Calculations on the La-La pair (La_Hf–La_Hf) in monoclinic HfO₂ (charge -1, spin 1/2, about C1 symmetry, nucleus: Hf with 7 O at 2.05 to 2.24 Å, 2.15 Å from the atom with the most spin) with r2SCAN on HSE06 geometries (remark: this charge is never the stable one; the isotropic part lacks core polarization) yield a Hf-177 isotropic HFCC of -18.3 MHz and an axial part (A∥ − A_iso)/2 of the ¹⁷⁷Hf hyperfine tensor of -0.64 MHz.